Simulation summary

When CaBaO2 (R-3m, rhombohedral) is calculated with PBE+D3(BJ) (remark: doubtful: the cell is unstable against strain in DFT), the elastic stiffness coefficient c11 is 61.27 GPa, the elastic stiffness coefficient c12 is 23.15 GPa, the elastic stiffness coefficient c13 is 26.42 GPa, the elastic stiffness coefficient c33 is 152.5 GPa and the elastic stiffness coefficient c44 is -42.33 GPa.
We ran PET-MAD-S 1.6 (machine-learned potential) on InAuRbCsCl6 (F-43m, cubic) and found that its elastic stiffness coefficient c11 is -136.5 GPa, its elastic stiffness coefficient c12 is 116.8 GPa and its elastic stiffness coefficient c44 is 10.14 GPa.